formula	symmetry	system	functional	remark	result
C diffusion along the Σ5 (310)[001] symmetric tilt grain boundary in bcc Mo	-	-	r2SCAN	this method missed its lab check	activation energy including any defect formation (along [001]) 1.70 eV; activation energy including any defect formation (along [1-30]) 1.70 eV; activation energy in the easiest direction minus the bulk's 0.38 eV; activation energy in the easiest direction minus the bulk's, plus the segregation energy -1.93 eV
AlN in the NaCl (B1) structure containing 25% zinc and 25% silicon on the metal sites	-	zero stress, one Al24Zn12Si12N48 special quasirandom structure (SQS)	r²SCAN+rVV10	-	volume per cation site 16.86 Å³
clean (111) facet of Cu	-	(cyclopentadienyl)tris(dimethylamido)hafnium adsorbed on a full inhibitor layer of pyrrole (bound by pyrrole → C4H4N* + ½ H2; 4.0 per nm²), less one molecule per cell,, cell footprint 1.48 nm²	transition-state theory on rev-vdW-DF2//r²SCAN+rVV10	not checked against measurements; with estimated vibrations	Arrhenius activation energy of molecular desorption (250 °C) 0.84 eV; log10 of the rate constant of molecular desorption in s⁻¹ (150 °C) 9.1; log10 of the rate constant of molecular desorption in s⁻¹ (250 °C) 11.0; log10 of the rate constant of molecular desorption in s⁻¹ (350 °C) 12.3
zinc-blende GaP	F-43m, No. 216	In dopant on a Ga site, uncharged defects at 1E20/cm3, 300 K, relaxation-time approx.	PBEsol (partly with r²SCAN force constants) + T-matrix and Boltzmann transport	the same calculation in r2SCAN missed its lab check	phonon frequency (below which 50% of the heat is carried) 1.6 THz; phonon mean free path (below which 50% of the heat is carried) 550 nm
α-Al2O3	R-3c, No. 167	Ga dopant on an Al site, charge state +1, total spin 1/2, approximate point group C1	r²SCAN on HSE06 geometries	-	net spin on all the Al atoms -0.02 electrons; net spin on all the Ga atoms 0.00 electrons; net spin on all the O atoms 1.02 electrons
amorphous HfO2 surface with 6.7 OH groups per nm²	-	band of the torsion of OH bonded to Hf (the lower in wavenumber of 2 such; one mode per cell), cell covering 1.2 square nanometres	PBEsol	such values missed their lab check in r2SCAN+rVV10; one small patch, and a learned potential made the glass; less sure, as it couples to atoms that were held	harmonic wavenumber 372 cm-1
In cluster (n = 6) deposited on α-cristobalite SiO2(101) with 4.9 Q³ (single) silanols per nm²	-	minimum-energy configuration found, non-reacted with the surface	rev-vdW-DF2	the same calculation in r2SCAN+rVV10 missed its lab check	binding energy per atom against isolated adatoms (positive if bound) 1.02 eV; energy to detach one atom as an isolated adatom 1.62 eV; binding energy per atom against free atoms (positive if bound) 1.63 eV; energy to split into adsorbed clusters of 3 and 3 atoms 2.68 eV
gas-phase dissociation BMe(PH3)⁺ (rearranged) → BMe + PH3⁺	-	-	ωB97M-V//ωB97X-D3(BJ)	not checked against measurements; a structure keeps a stray imaginary mode	dissociation energy at 0 K 4.19 eV
Si(111)–CH3 (one Si–CH3 bond on each surface Si)	-	O atom (in CO2; bonded to C, and to Si of the surface) of reacted CO2 (turned into C2H3O2 (with CH3 from the slab, on Si)), areal coverage of 0.87 per square nanometer	PBEsol ΔSCF on r²SCAN+rVV10 geometries	other products may be lower	core-level O 1s binding energy (from the vacuum level of the adsorbate-free surface, calibrated to one measured line) 536.63 eV
H3PO4-assisted hydrolysis of the Si–N bond in the silicon nitride cluster model Si(NH2)2(OH)-N(SiH3)2 in aqueous solution	-	3 extra explicit H2O, [etchant] = 1 M, associative pathway	PBE0-D3(BJ)/SMD//B3LYP-D4	this method missed its lab check	Gibbs energy of the reactant complex relative to the separated reactants (25 °C) -9.0 kJ/mol; Gibbs energy of the first transition state relative to the separated reactants (Si-O forms, 25 °C) 0.6 kJ/mol; Gibbs energy of the first intermediate relative to the separated reactants (adduct, 25 °C) -32.9 kJ/mol; Gibbs energy of the second transition state relative to the separated reactants (H transfer, 25 °C) -16.9 kJ/mol; Gibbs energy of the second intermediate relative to the separated reactants (adduct, 25 °C) -56.8 kJ/mol; Gibbs energy of the third transition state relative to the separated reactants (Si-O forms, 25 °C) -35.2 kJ/mol
splitting of (CH3)2NNH2* into N(CH3)2* and NH2* on the (111) face of iridium with preadsorbed fluorine at 9.7 × 10¹⁴ cm⁻²	-	1.03 nm² of surface per periodic cell	harmonic transition-state theory on rev-vdW-DF2	this method missed its lab check on clean surfaces' barriers; the barrier may be too low, as DFT didn't follow the whole path; any barrier to entering the layer is left out	log10 of the reaction probability per collision from the gas (300 °C, if the layer doesn't block it) 0.0
β-Si3N4(0001) bearing 6.0 NH2 groups and 6.0 NH groups per nm²	-	reaction N-Ti(NMe2)3* + NH3 → N-Ti(NH2)(NMe2)2* + HNMe2 (co-reactant's ligand exchange; following N-H* + Ti(NMe2)4 → N-Ti(NMe2)3* + HNMe2; the grafted Ti is bonded to one NH of the surface), cell cross-section 1.50 nm² parallel to the surface	transition-state theory on RPBE//r²SCAN+rVV10	r2SCAN+rVV10 missed its lab check on barriers	log10 of the rate of crossing the barrier in s⁻¹ (from the gas at 1 Torr, per free site, 100 °C) -10.6; log10 of the rate of crossing the barrier in s⁻¹ (from the gas at 1 Torr, per free site, 200 °C) -7.8; log10 of the rate of crossing the barrier in s⁻¹ (from the gas at 1 Torr, per free site, 300 °C) -6.0; log10 of the rate of crossing the barrier in s⁻¹ (from the gas at 1 Torr, per free site, 400 °C) -4.7
HfO2:La (Pca2₁, 6.25% cation-site substitution, 1.56% of O sites vacant for charge balance)	-	one Hf30La2O63 quasi-random supercell as a single-domain (001) film, equibiaxial strain of +3%, Voigt axes set with 1 on the long axis and 3 on the polarization vector counted from the fluorite structure	r²SCAN+rVV10	not checked against measurements	piezoelectric constant d33,f of a clamped film (along its normal) -10.59 pm/V
bare TiN(100)	-	MoCl5 adsorbed on a full inhibitor layer of methanethiol (bound by MeSH → CH3S* + ½ H2; 6.2 per nm²), 1.78 nm² cell	r²SCAN+rVV10	not checked against measurements; it binds more strongly between the inhibitors; its electronic state is in doubt; the adsorbed precursor is ionized, so this holds only at about one per cell	molecular adsorption energy (negative if bound) -1.57 eV
Ti2AlC	P63/mmc, No. 194	Co dopant on a Ti site	PBEsol on r²SCAN geometries	-	magnetic moment of Co 0.0 μB
an N vacancy near the interface of Al2O3 on GaN(0001)	-	1.5 Å into the GaN from interface 1, the Ga face, (0001), of GaN against Al2O3, at a site bonded to 4 Ga	r2SCAN	one site in one model; shallow levels aren't counted; the defect moves or rebonds away from this site; includes a wider rearrangement of the stack	stable charge with the Fermi level at the VBM of GaN 3 e; stable charge with the Fermi level at the CBM of GaN 1 e
t-ZrO2:Y (P42/nmc) with 6.25% Y on the cation sublattice and 1.56% charge-compensating V_O on the O sublattice	-	epitaxial constraint: polar phase (111), biaxial strain +1%, orientation of lowest energy for this phase, 1 SQS, Zr30Y2O63	r²SCAN+rVV10	-	effective coordination number of Y 7.6; mean bond length of Y 2.321 Å; effective coordination number of Zr 6.5; mean bond length of Zr 2.153 Å; effective coordination number of O 3.3; mean bond length of O 2.162 Å
AlN(10-10) (clean surface)	-	etch step *AlCl + HCl(g) → *AlCl-Cl + H (on 1 N) (HCl splitting its H-Cl bond; once the site has reacted with 1 HCl), computational cell spanning 0.93 nm² in the surface plane	HSE06-D3(BJ)//r²SCAN+rVV10	-	computed gap of the thin slab with its surface states (before the step) 3.78 eV; highest occupied level of the slab (before the step, relative to vacuum) -6.76 eV; lowest unoccupied level of the slab (before the step, relative to vacuum) -2.98 eV
amorphous SiOCN network in which 11% of the atoms are hydrogen (simulation cell Si40O40N18C10H14)	-	reaction Si-N + HF → Si-F + H-N of one molecule with one Si-N bond, one representative bond, length 1.72 Å, reacting Si center with 2 O and 2 N neighbors, departing N with 3 Si at 122° and 127° relative to the bond	PBE0-D3(BJ) on r²SCAN+rVV10 geometries	not checked against measurements; the glass is a bond-switching model	energy of the molecule beside the bond before it reacts (relative to the free gas and the empty glass) -0.31 eV
atomic N adsorbed on Ni/Si-terminated NiSi(010) (axes b < a < c)	-	-	rev-vdW-DF2	this method missed its lab check	formation energy (against NH3(g) and H2(g)) -0.20 eV
gas-phase ion-pair formation e⁻ + GeMe(NH2)2 → GeMe(NH2)⁺ + NH2⁻ + e⁻	-	-	PBE0-D3(BJ)//ωB97X-D3(BJ)	not checked against measurements	thermochemical threshold energy at 0 K 9.44 eV
charge-compensated Ga/Sc co-doped polar orthorhombic Hf0.5Zr0.5O2 (Pca2_1) with Ga on 6.25% and Sc on 6.25% of cation sites and vacancies on 3.12% of O sites	-	zero stress, one Hf14Zr14Ga2Sc2O62 special quasirandom structure (SQS)	r²SCAN+rVV10	a more distorted form of the stress-free polar phase is lower	mean static permittivity (at fixed strain) 24.0; static permittivity along the long axis a (at fixed strain) 19.9; static permittivity along b (at fixed strain) 23.8; static permittivity along the polar axis c (at fixed strain) 28.2
the aqueous cleavage of the Si-Si bond of Si(SiH3)2F-SiH3 (a cluster model of silicon) by F⁻	-	3 further explicit waters, etchant at 1 mol/L, associative path	DLPNO-CCSD(T)/CBS//B3LYP-D4 plus ωB97M-V/SMD solvation	this method missed its lab check; the change with temperature is unreliable	log10 of the Eyring rate per bond in s⁻¹ (80 °C, 1 mol/L of etchant) -1.4
silver cluster containing 6 atoms, supported on ruthenium(0001)	-	unreacted on the surface	PBEsol	the same calculation in r2SCAN+rVV10 missed its lab check	energy of the heaped or upright form less the flat-lying form 0.70 eV